Relaxed structures from a DFT study of these cases:
- an N dangling bond (backed by three Ga) with Se in place of the N near the interface of Al2SiO5 on GaN(0001)
- an N dangling bond (backed by three Ga) near the interface of Al2SiO5 on GaN(0001)

They can include metastable forms and reference structures, such as a clean host or a free molecule. Learned potentials proposed many of the starting structures, and made any amorphous part.

A periodic cell (Al30Ga75H3N74O76SeSi15, charge +1, net moment 1 μB), relaxed in r2SCAN:
274
Lattice="11.4785 0 0 -0.4415 11.47 0 0.5053 -0.5656 23.5528" pbc="T T T"
N 10.36 7.888 0.05
N 7.26 8.672 0.021
N 1.051 10.153 0.031
N 3.599 0.915 0.063
N 0.498 1.671 0.051
N 2.745 3.95 0.089
N 9.437 10.865 0.064
N 4.92 6.304 0.395
Ga 8.509 0.701 0.487
Ga 5.39 1.444 0.525
Ga 7.552 3.589 0.542
Ga 10.711 2.998 0.646
Ga 10.028 6.048 0.623
Ga 3.572 7.617 0.601
Ga 5.902 9.894 0.59
Ga 2.837 10.585 0.64
Ga 2.263 2.19 0.707
Ga 4.514 4.444 0.66
Ga 1.496 5.291 0.656
Ga 6.677 6.978 0.703
Ga 0.631 8.369 0.675
Ga 8.978 9.091 0.712
Ga -0.29 11.389 0.713
N 8.497 0.687 2.472
N 5.42 1.435 2.501
N 7.616 3.733 2.499
N 5.875 9.887 2.548
N 2.311 2.196 2.63
N 10.71 2.983 2.589
N 4.527 4.486 2.615
N 1.46 5.3 2.599
N 9.858 6.047 2.557
N 6.75 6.833 2.623
N 3.628 7.587 2.58
N 0.587 8.343 2.602
N 8.972 9.103 2.629
N 2.78 10.623 2.585
N -0.318 11.38 2.631
Ga 6.747 0.193 3.193
Ga 3.663 0.932 3.225
Ga 8.936 2.465 3.178
Ga 5.859 3.216 3.193
Ga 2.762 3.991 3.239
Ga 11.17 4.764 3.222
Ga 8.074 5.52 3.166
Ga 4.959 6.292 3.204
Ga 10.296 7.828 3.243
Ga 7.191 8.62 3.244
Ga 4.109 9.362 3.22
Ga 9.379 10.902 3.228
Ga 0.546 1.701 3.26
Ga 1.894 7.068 3.268
Ga 1.024 10.123 3.263
N 6.739 0.185 5.146
N 8.939 2.465 5.129
N 5.853 3.23 5.14
N 8.065 5.526 5.126
N 3.646 0.936 5.175
N 0.551 1.698 5.201
N 2.753 3.991 5.182
N 11.158 4.764 5.162
N 4.961 6.297 5.151
N 1.882 7.068 5.201
N 10.283 7.833 5.182
N 7.176 8.603 5.179
N 4.091 9.36 5.17
N 1.004 10.126 5.201
N 9.382 10.893 5.172
Ga 11.586 -0.085 5.844
Ga 8.5 0.693 5.805
Ga 5.409 1.455 5.798
Ga 2.321 2.209 5.831
Ga 10.7 2.98 5.795
Ga 7.617 3.741 5.774
Ga 4.526 4.512 5.787
Ga 1.442 5.277 5.816
Ga 9.829 6.04 5.782
Ga 6.728 6.803 5.778
Ga 3.657 7.575 5.82
Ga 0.567 8.348 5.847
Ga 8.944 9.106 5.814
Ga 5.848 9.874 5.818
Ga 2.769 10.624 5.845
N 8.503 0.69 7.75
N 5.39 1.461 7.739
N 10.702 2.979 7.741
N 7.609 3.737 7.722
N 4.509 4.515 7.733
N 9.835 6.043 7.722
N 6.713 6.803 7.725
N 11.573 -0.094 7.803
N 2.309 2.205 7.791
N 1.439 5.282 7.756
N 3.65 7.571 7.758
N 0.571 8.362 7.793
N 8.938 9.096 7.761
N 5.834 9.872 7.764
N 2.753 10.618 7.803
Ga 8.057 5.537 8.316
Ga 6.724 0.199 8.364
Ga 3.646 0.928 8.422
Ga 0.526 1.699 8.403
Ga 8.941 2.476 8.38
Ga 5.829 3.25 8.365
Ga 2.756 4.008 8.397
Ga 11.154 4.762 8.364
Ga 4.95 6.287 8.405
Ga 1.893 7.066 8.406
Ga 10.279 7.826 8.378
Ga 7.163 8.584 8.381
Ga 4.076 9.334 8.449
Ga 9.354 10.871 8.435
Ga 0.994 10.14 8.488
N 8.068 5.55 10.24
N 6.712 0.226 10.287
N 8.945 2.491 10.338
N 5.812 3.264 10.307
N 11.162 4.755 10.31
N 1.891 7.064 10.337
N 10.305 7.813 10.314
N 7.145 8.575 10.323
N 3.636 0.924 10.385
N 0.5 1.691 10.365
N 2.735 4.008 10.36
N 4.933 6.268 10.359
N 4.068 9.309 10.401
N 9.306 10.86 10.405
N 0.976 10.17 10.502
Ga 5.401 1.469 10.944
Ga 2.283 2.209 10.889
Ga 7.592 3.793 10.851
Ga 9.826 6.039 10.857
Ga 6.712 6.782 10.893
Ga 5.844 9.888 10.926
Ga 8.442 0.716 10.972
Ga 10.694 3.005 10.974
Ga 4.499 4.512 11.027
Ga 1.429 5.304 10.954
Ga 0.576 8.325 10.969
Ga 8.914 9.024 11.02
Ga 11.479 -0.067 11.053
Ga 3.637 7.53 11.12
Ga 2.809 10.606 11.119
H 9.061 8.705 12.505
O 5.96 10.344 12.644
O 7.552 3.824 12.697
O 9.772 5.665 12.7
O 6.806 6.4 12.677
O 8.339 1.074 12.842
O 5.444 1.813 12.806
O 2.222 2.079 12.755
O 1.158 5.473 12.844
O 0.926 8.192 12.797
O 11.06 0.357 12.9
O 11.091 3.149 12.881
O 4.15 4.168 12.881
O 3.54 7.1 12.898
O 3.272 10.536 12.896
Al 7.105 2.257 13.412
Al 0.591 1.76 13.502
Al 11.13 4.827 13.468
Al 8.163 5.436 13.488
Al 3.858 2.254 13.589
Al 2.1 6.698 13.772
Al 9.483 0.154 13.895
O 8.093 10.076 14.037
Si 6.409 10.065 14.129
Si 0.51 8.848 14.225
Al 6.334 7.045 14.285
Si 4.243 4.787 14.404
O 1.295 10.244 14.446
Si 2.829 10.847 14.392
O 10.457 8.942 14.539
O 8.114 7.046 14.596
O 3.435 0.951 14.709
O 5.894 8.637 14.656
O 5.513 5.619 14.846
O 8.656 4.484 14.876
Al 8.798 8.638 14.886
O 2.887 5.504 15.03
O 7.117 2.33 15.092
O 4.08 3.278 15.104
O 1.099 7.552 15.114
O 6.446 -0.31 15.216
O 0.716 1.647 15.175
O 11.153 5.204 15.246
O 9.691 0.668 15.5
O 3.498 10.284 15.837
Si 9.711 4.713 15.99
Al 0.944 0.704 16.54
Al 11.529 6.713 16.455
O 8.525 9.17 16.477
Al 3.488 2.336 16.632
Si 6.621 2.399 16.566
Al 5.524 -0.346 16.661
O 5.233 1.507 16.834
O 10.036 3.292 16.759
O 1.73 3.454 16.781
Al 2.711 4.991 16.851
O 9.675 6.065 16.933
O 0.667 10.469 16.874
Al 9.421 1.334 17.02
O 6.519 3.866 17.178
O 2.578 0.91 17.271
O 1.445 6.136 17.398
Al 2.565 10.591 17.376
Al 11.678 3.182 17.536
O 3.874 6.561 17.463
O 6.758 6.792 17.529
O 11.089 8.061 17.498
O 7.715 1.626 17.579
O 3.875 3.817 17.709
O 11.26 1.354 17.853
Si 8.104 9.69 17.894
O 6.504 10.182 17.886
Si 0.333 9.352 18.021
O 9.349 -0.31 18.238
Al 8.447 6.738 18.176
Si 5.32 6.869 18.204
O 1.983 8.998 18.189
O 4.124 10.761 18.207
Al 2.446 7.274 18.378
Al 5.422 3.989 18.496
O 11.322 4.175 18.91
O 8.374 8.411 18.878
O 4.904 8.168 19.079
Al 5.287 9.867 19.132
O 11.216 10.173 19.243
Al 10.723 0.139 19.258
O 8.83 5.33 19.288
O 5.384 5.59 19.295
Al 7.545 1.92 19.44
O 9.21 2.591 19.401
Si 9.85 4.128 19.575
O 6.092 2.889 19.674
O 2.236 6.914 20.01
O 7.399 0.357 20.237
O 10.7 0.926 20.891
O 5.493 9.985 20.933
Al 5.576 5.996 21.003
O 10.342 3.794 21.166
O 1.772 -0.35 21.288
O 1.475 2.572 21.313
O 2.459 4.703 21.332
O 9.522 7.355 21.258
O 6.413 7.483 21.285
O 3.033 9.139 21.331
O 7.701 2.494 21.351
O 0.382 8.627 21.414
O 8.134 9.824 21.355
O 4.564 2.224 21.454
Al 9.465 2.213 21.494
O 0.457 6.044 21.489
Si 2.44 6.338 21.496
Si 6.87 10.793 21.461
Si 6.08 2.907 21.568
Al 0.586 4.214 21.619
O 4.1 6.74 21.589
Al 8.012 8.112 21.646
Al 4.651 8.504 21.649
Al 0.847 1.005 21.74
O 5.839 4.502 21.724
Al 3.135 3.136 21.793
Si 10.989 7.336 21.847
Si 1.604 9.632 21.806
H 4.071 0.394 22.595
H 9.936 10.226 22.597
Se 8.55 5.04 22.979
N 7.212 -0.347 23.24
N 9.503 1.896 23.398
N 2.343 6.536 23.391
N 6.275 2.631 23.459
N 11.778 4.163 23.531
N 4.675 8.78 23.537

A periodic cell (Al30Ga75H3N74O76SeSi15, charge +1, net moment 1 μB), relaxed in r2SCAN:
274
Lattice="11.4785 0 0 -0.4415 11.47 0 0.5053 -0.5656 23.5528" pbc="T T T"
N 3.574 0.927 0.021
N 0.479 1.667 0.044
N 7.217 8.697 0.044
N 1.007 10.159 0.028
N 2.717 3.959 0.08
N 10.309 7.89 0.055
N 9.4 10.862 0.067
Ga 8.471 0.687 0.498
Ga 5.356 1.484 0.503
Ga 3.602 7.563 0.544
Ga 7.55 3.56 0.568
Ga 4.515 4.52 0.592
Ga 1.473 5.3 0.638
Ga 10.099 6.071 0.64
Ga 5.827 9.901 0.57
Ga 2.817 10.567 0.599
Ga 2.242 2.195 0.69
Ga 10.698 2.986 0.652
Ga 6.55 6.99 0.656
Ga 0.61 8.378 0.659
Ga 8.934 9.094 0.727
Ga -0.324 11.389 0.714
N 8.47 0.687 2.478
N 5.392 1.455 2.477
N 7.599 3.733 2.502
N 9.836 6.048 2.547
N 3.611 7.572 2.533
N 5.838 9.897 2.535
N 2.292 2.2 2.611
N 10.693 2.981 2.591
N 4.513 4.507 2.551
N 1.432 5.303 2.58
N 6.709 6.833 2.575
N 0.563 8.343 2.587
N 8.945 9.107 2.638
N 2.755 10.627 2.556
N -0.345 11.385 2.63
Ga 8.037 5.533 3.149
Ga 6.712 0.199 3.181
Ga 3.641 0.931 3.207
Ga 8.919 2.461 3.183
Ga 5.825 3.232 3.175
Ga 2.753 3.999 3.206
Ga 11.153 4.757 3.224
Ga 4.931 6.296 3.188
Ga 1.882 7.072 3.244
Ga 10.275 7.84 3.242
Ga 7.153 8.621 3.219
Ga 4.075 9.352 3.19
Ga 1.004 10.127 3.247
Ga 9.354 10.905 3.232
Ga 0.533 1.701 3.259
N 6.719 0.191 5.135
N 8.924 2.469 5.129
N 5.833 3.238 5.122
N 8.047 5.532 5.107
N 4.944 6.298 5.133
N 4.069 9.358 5.146
N 3.63 0.938 5.158
N 0.538 1.701 5.197
N 2.742 3.995 5.155
N 11.142 4.766 5.156
N 1.867 7.069 5.181
N 10.267 7.834 5.176
N 7.155 8.603 5.159
N 0.987 10.127 5.188
N 9.365 10.897 5.172
Ga 11.573 -0.084 5.841
Ga 8.481 0.695 5.802
Ga 5.39 1.461 5.787
Ga 2.31 2.215 5.822
Ga 10.687 2.981 5.795
Ga 7.598 3.747 5.764
Ga 4.508 4.516 5.781
Ga 1.432 5.279 5.804
Ga 9.813 6.042 5.777
Ga 6.71 6.806 5.768
Ga 3.641 7.576 5.807
Ga 0.556 8.349 5.838
Ga 8.924 9.107 5.804
Ga 5.826 9.875 5.798
Ga 2.754 10.626 5.831
N 8.494 0.693 7.745
N 5.379 1.468 7.729
N 10.694 2.983 7.739
N 7.599 3.741 7.713
N 4.499 4.517 7.726
N 1.432 5.28 7.745
N 9.827 6.043 7.714
N 6.703 6.802 7.714
N 3.642 7.569 7.746
N 5.824 9.874 7.745
N 11.565 -0.091 7.8
N 2.302 2.21 7.784
N 0.565 8.362 7.784
N 8.929 9.099 7.75
N 2.745 10.62 7.789
Ga 8.049 5.54 8.313
Ga 6.713 0.202 8.351
Ga 3.637 0.928 8.418
Ga 0.52 1.702 8.403
Ga 8.932 2.48 8.378
Ga 5.819 3.254 8.365
Ga 2.749 4.01 8.401
Ga 11.148 4.765 8.365
Ga 4.942 6.286 8.405
Ga 1.887 7.063 8.401
Ga 10.271 7.828 8.37
Ga 7.152 8.585 8.366
Ga 4.068 9.333 8.435
Ga 9.346 10.873 8.432
Ga 0.988 10.142 8.483
N 8.07 5.553 10.236
N 6.707 0.23 10.271
N 8.943 2.495 10.335
N 5.809 3.269 10.308
N 11.163 4.759 10.313
N 1.893 7.058 10.331
N 10.304 7.816 10.305
N 7.142 8.573 10.304
N 3.633 0.919 10.385
N 0.498 1.696 10.363
N 2.737 4.009 10.366
N 4.935 6.264 10.36
N 4.068 9.303 10.384
N 9.305 10.861 10.407
N 0.975 10.172 10.495
Ga 5.398 1.47 10.939
Ga 2.283 2.209 10.894
Ga 7.592 3.799 10.852
Ga 9.827 6.044 10.861
Ga 6.713 6.784 10.891
Ga 5.841 9.887 10.905
Ga 8.435 0.718 10.966
Ga 10.693 3.01 10.982
Ga 4.498 4.512 11.049
Ga 1.43 5.304 10.97
Ga 0.578 8.324 10.957
Ga 8.907 9.022 11.012
Ga 11.482 -0.062 11.055
Ga 3.638 7.528 11.12
Ga 2.813 10.595 11.121
H 9.032 8.671 12.492
O 6.008 10.349 12.614
O 7.562 3.836 12.698
O 9.787 5.681 12.706
O 6.834 6.417 12.677
O 8.344 1.086 12.835
O 5.448 1.818 12.797
O 2.227 2.095 12.756
O 0.956 8.181 12.77
O 11.082 0.373 12.906
O 11.093 3.161 12.888
O 4.159 4.167 12.915
O 1.183 5.457 12.872
O 3.569 7.082 12.898
O 3.306 10.444 12.886
Al 7.105 2.265 13.405
Al 0.607 1.781 13.517
Al 11.133 4.837 13.491
Al 8.18 5.436 13.503
Al 3.863 2.245 13.607
Al 2.151 6.667 13.796
Al 9.498 0.174 13.883
O 8.129 10.088 14.025
Si 6.442 10.081 14.105
Si 0.545 8.828 14.197
Al 6.345 7.052 14.282
Si 4.284 4.769 14.447
O 1.324 10.221 14.437
Si 2.867 10.802 14.378
O 10.488 8.896 14.493
O 8.12 7.039 14.621
O 5.927 8.654 14.638
O 3.452 0.901 14.654
O 5.569 5.599 14.849
O 8.738 4.477 14.87
Al 8.828 8.634 14.864
O 7.091 2.407 15.076
O 4.092 3.258 15.139
O 2.96 5.526 15.104
O 1.149 7.545 15.097
O 6.467 -0.275 15.167
O 0.763 1.727 15.196
O 11.185 5.237 15.276
O 9.726 0.725 15.469
O 3.543 10.274 15.84
Si 9.743 4.744 16.026
Al 0.099 6.735 16.442
O 8.623 9.216 16.444
Al 1.036 0.764 16.541
Al 5.592 -0.37 16.647
Si 6.646 2.436 16.567
Al 3.578 2.4 16.741
O 5.28 1.524 16.848
O 10.092 3.333 16.815
O 1.813 3.493 16.912
O 0.739 10.526 16.863
Al 9.482 1.379 16.995
Al 2.796 5.043 16.954
O 9.678 6.085 16.972
O 6.604 3.885 17.229
O 2.655 0.952 17.289
O 1.476 6.164 17.416
O 11.15 8.104 17.446
Al 2.641 10.62 17.388
O 7.757 1.598 17.508
Al 0.256 3.206 17.608
O 3.903 6.61 17.722
O 4.002 3.882 17.767
O 6.716 6.749 17.782
O 6.523 10.126 17.775
O 11.306 1.366 17.853
Si 8.136 9.693 17.851
Si 0.381 9.394 17.984
O 2.021 9.041 18.201
O 4.193 10.799 18.214
O 9.346 -0.285 18.253
Al 8.447 6.719 18.258
Al 2.403 7.312 18.45
Al 5.556 4.085 18.593
Si 5.323 6.899 18.555
O 8.426 8.436 18.85
O 11.346 4.098 19.047
Al 10.754 0.142 19.231
Al 5.428 10.073 19.217
O 11.244 10.184 19.215
Al 7.559 1.731 19.349
O 8.865 5.29 19.314
O 4.974 8.304 19.316
O 9.187 2.514 19.405
Si 9.82 4.051 19.608
O 5.376 5.572 19.593
O 6.247 2.856 19.665
O 7.048 0.123 19.966
O 2.043 6.955 20.058
O 10.714 0.873 20.894
O 5.349 10.042 21.088
O 10.249 3.709 21.214
O 1.791 -0.359 21.283
O 1.457 2.567 21.296
O 2.34 4.741 21.324
O 9.407 7.412 21.284
O 8.038 9.916 21.331
O 7.705 1.986 21.35
O 4.632 2.651 21.394
O 6.368 7.501 21.364
O 0.27 8.652 21.439
O 2.943 9.039 21.351
Al 9.482 2.098 21.522
Si 6.265 2.902 21.502
O 6.729 4.488 21.493
Al 5.652 5.898 21.499
O 0.237 6.005 21.472
Si 2.432 6.372 21.495
O 4.052 6.703 21.498
Al 4.619 8.454 21.516
Si 6.741 10.843 21.471
Al 0.506 4.225 21.563
Al 0.86 0.99 21.735
Al 7.93 8.2 21.68
Al 3.068 3.213 21.785
Si 10.888 7.339 21.835
Si 1.544 9.606 21.801
H 4.027 0.35 22.554
H 9.91 10.225 22.6
Se 8.539 5.029 23.012
N 7.169 -0.313 23.253
N 9.497 1.877 23.426
N 6.291 2.669 23.4
N 2.3 6.536 23.365
N 11.748 4.147 23.512
N 5.417 5.73 23.517
N 4.627 8.753 23.494

A periodic cell (Al30Ga75H3N74O76SeSi15, charge +1, net moment 1 μB), relaxed in r2SCAN:
274
Lattice="11.4785 0 0 -0.4415 11.47 0 0.5053 -0.5656 23.5528" pbc="T T T"
N 7.249 8.644 0.045
N 1.04 10.14 0.015
N 3.573 0.893 0.084
N 0.474 1.677 0.053
N 2.744 3.949 0.056
N 10.35 7.881 0.069
N 9.42 10.855 0.067
Ga 8.485 0.677 0.507
Ga 5.353 1.435 0.525
Ga 7.5 3.57 0.498
Ga 3.618 7.586 0.503
Ga 10.651 2.981 0.606
Ga 4.506 4.528 0.587
Ga 1.478 5.269 0.621
Ga 10.026 6.044 0.613
Ga 5.862 9.88 0.561
Ga 2.833 10.558 0.597
Ga 2.253 2.202 0.672
Ga 6.592 6.982 0.704
Ga 0.632 8.362 0.67
Ga 8.967 9.082 0.713
Ga -0.297 11.384 0.688
N 8.484 0.673 2.483
N 5.406 1.431 2.5
N 7.592 3.722 2.469
N 9.839 6.034 2.546
N 3.629 7.566 2.51
N 5.857 9.873 2.53
N 2.296 2.192 2.611
N 10.677 2.969 2.563
N 4.52 4.502 2.556
N 1.443 5.283 2.575
N 6.725 6.82 2.605
N 0.578 8.332 2.597
N 8.961 9.094 2.632
N 2.771 10.602 2.561
N -0.328 11.371 2.615
Ga 8.054 5.505 3.145
Ga 6.728 0.179 3.181
Ga 3.644 0.918 3.196
Ga 0.53 1.697 3.23
Ga 8.912 2.457 3.166
Ga 5.834 3.219 3.164
Ga 2.759 3.984 3.201
Ga 11.155 4.745 3.199
Ga 4.939 6.282 3.188
Ga 1.896 7.051 3.225
Ga 10.287 7.815 3.231
Ga 7.178 8.609 3.226
Ga 4.094 9.335 3.188
Ga 1.016 10.114 3.242
Ga 9.373 10.892 3.221
N 6.726 0.174 5.135
N 8.923 2.459 5.12
N 5.837 3.226 5.119
N 11.146 4.751 5.145
N 8.05 5.515 5.109
N 4.949 6.285 5.135
N 4.08 9.342 5.146
N 3.633 0.925 5.155
N 0.537 1.692 5.18
N 2.748 3.983 5.155
N 1.876 7.054 5.169
N 10.27 7.82 5.171
N 7.165 8.59 5.164
N 0.991 10.116 5.185
N 9.37 10.885 5.165
Ga 11.575 -0.09 5.825
Ga 8.486 0.686 5.793
Ga 5.395 1.448 5.778
Ga 2.308 2.202 5.806
Ga 10.687 2.97 5.784
Ga 7.6 3.733 5.763
Ga 4.511 4.503 5.778
Ga 1.433 5.265 5.793
Ga 9.816 6.026 5.766
Ga 6.716 6.793 5.766
Ga 3.643 7.562 5.801
Ga 0.559 8.333 5.82
Ga 8.932 9.096 5.801
Ga 5.835 9.862 5.798
Ga 2.758 10.614 5.819
N 8.492 0.686 7.74
N 5.385 1.454 7.725
N 10.693 2.97 7.736
N 7.599 3.729 7.715
N 4.498 4.503 7.728
N 1.431 5.268 7.74
N 9.823 6.028 7.708
N 6.702 6.793 7.718
N 3.64 7.553 7.74
N 8.926 9.089 7.749
N 5.83 9.863 7.745
N 11.56 -0.097 7.785
N 2.3 2.196 7.775
N 0.559 8.344 7.769
N 2.745 10.607 7.781
Ga 8.047 5.527 8.313
Ga 6.717 0.189 8.355
Ga 3.641 0.919 8.398
Ga 0.521 1.69 8.396
Ga 8.932 2.469 8.378
Ga 5.821 3.241 8.362
Ga 2.744 3.994 8.394
Ga 11.146 4.754 8.356
Ga 4.941 6.274 8.403
Ga 1.882 7.051 8.39
Ga 10.264 7.814 8.359
Ga 7.153 8.575 8.376
Ga 4.075 9.317 8.414
Ga 0.975 10.127 8.449
Ga 9.343 10.867 8.42
N 8.059 5.543 10.238
N 6.711 0.216 10.282
N 8.941 2.487 10.343
N 5.808 3.259 10.307
N 11.156 4.752 10.307
N 1.88 7.054 10.324
N 10.282 7.804 10.293
N 7.136 8.567 10.322
N 3.641 0.909 10.367
N 0.502 1.684 10.367
N 2.725 3.989 10.368
N 4.924 6.255 10.361
N 4.072 9.29 10.356
N 9.295 10.861 10.39
N 0.948 10.157 10.453
Ga 5.406 1.461 10.937
Ga 2.289 2.184 10.898
Ga 7.588 3.791 10.863
Ga 9.817 6.034 10.857
Ga 6.704 6.773 10.9
Ga 0.553 8.315 10.936
Ga 5.832 9.88 10.926
Ga 11.466 -0.075 11.041
Ga 8.436 0.713 10.978
Ga 10.695 3.002 10.973
Ga 4.488 4.499 11.035
Ga 1.422 5.297 10.96
Ga 8.905 9.025 11.011
Ga 2.783 10.575 11.023
Ga 3.625 7.527 11.107
H 9.074 8.773 12.506
O 5.917 10.343 12.65
O 7.567 3.831 12.712
O 9.778 5.678 12.705
O 6.816 6.397 12.686
O 5.47 1.826 12.797
O 2.262 1.959 12.773
O 0.827 8.168 12.764
O 3.146 10.323 12.793
O 11.035 0.361 12.895
O 8.329 1.069 12.86
O 11.123 3.152 12.879
O 4.122 4.14 12.892
O 1.17 5.463 12.857
O 3.522 7.105 12.888
Al 7.118 2.272 13.437
Al 0.593 1.742 13.495
Al 11.129 4.831 13.486
Al 8.18 5.438 13.521
Al 3.882 2.193 13.605
Al 2.099 6.702 13.782
Al 9.47 0.147 13.913
Si 6.375 10.055 14.137
O 8.061 10.077 14.083
Si 0.417 8.829 14.184
Al 6.293 7.009 14.292
O 1.12 10.294 14.332
Si 2.709 10.703 14.259
Si 4.201 4.749 14.417
O 3.742 0.722 14.63
O 5.876 8.615 14.637
O 10.382 8.845 14.581
O 8.063 7.011 14.658
O 5.502 5.55 14.841
O 8.764 4.462 14.867
Al 8.718 8.619 14.977
O 7.08 2.399 15.12
O 3.946 3.237 15.107
O 2.903 5.542 15.079
O 1.116 7.597 15.086
O 6.391 -0.309 15.211
O 0.873 1.682 15.152
O 11.203 5.245 15.259
O 9.764 0.72 15.492
O 3.297 10.103 15.697
Si 9.775 4.726 16.024
Al 5.013 0.003 16.152
Al 11.554 6.755 16.436
Al 0.996 0.753 16.539
O 8.435 9.207 16.538
Si 6.65 2.466 16.622
O 5.182 1.694 16.797
Al 3.456 2.514 16.789
O 10.123 3.34 16.822
O 1.795 3.507 16.935
Al 2.774 5.109 16.928
O 0.687 10.51 16.872
O 9.702 6.077 16.959
Al 9.437 1.23 17.071
O 2.685 0.911 17.163
O 6.628 3.905 17.319
Al 2.552 10.517 17.312
O 1.472 6.213 17.404
O 11.113 8.118 17.431
O 7.723 1.598 17.584
Al 0.24 3.216 17.656
O 3.924 6.619 17.663
O 3.962 3.969 17.755
O 6.765 6.892 17.772
O 11.371 1.389 17.882
O 4.216 10.757 17.887
Si 0.342 9.38 18.016
Si 8.248 9.646 18.04
O 9.513 -0.294 18.217
O 1.994 9.029 18.201
Al 8.502 6.712 18.262
Al 2.443 7.323 18.449
O 6.79 10.173 18.391
Si 5.348 6.909 18.505
Al 5.487 4.074 18.623
O 8.702 8.351 18.917
Al 5.263 9.967 19.044
O 11.371 4.156 19.07
Al 10.834 0.175 19.291
O 8.861 5.296 19.33
O 4.834 8.266 19.299
O 11.275 10.178 19.265
Al 7.543 1.962 19.424
O 9.22 2.57 19.394
O 5.464 5.614 19.54
O 5.936 2.665 19.594
Si 9.856 4.097 19.659
O 2.06 6.98 20.041
O 7.887 0.612 20.61
O 10.741 0.947 20.895
O 5.509 10.211 20.871
O 10.274 3.717 21.24
O 1.716 -0.348 21.294
O 1.553 2.577 21.291
O 7.575 2.854 21.266
O 2.393 4.719 21.31
O 9.476 7.308 21.316
O 6.346 7.448 21.328
O 3.024 9.238 21.268
Al 9.3 2.076 21.418
Al 4.648 8.54 21.448
O 0.351 8.616 21.434
O 8.102 9.748 21.368
O 4.497 1.864 21.476
Si 5.911 2.752 21.507
O 5.06 4.17 21.508
Al 5.465 5.889 21.5
O 0.388 6.013 21.521
Si 2.355 6.344 21.488
O 3.975 6.812 21.522
Si 6.932 10.815 21.497
Al 0.579 4.162 21.575
Al 0.873 1.051 21.74
Al 3.293 3.204 21.715
Al 7.955 8.053 21.671
Si 1.583 9.639 21.782
Si 10.956 7.325 21.861
H 4.081 0.434 22.612
H 9.911 10.218 22.599
Se 8.527 5.031 22.962
N 7.207 -0.37 23.277
N 9.422 1.857 23.358
N 6.223 2.618 23.413
N 2.324 6.514 23.396
N 4.666 8.775 23.443
N 11.747 4.138 23.518
N 5.489 5.749 23.541
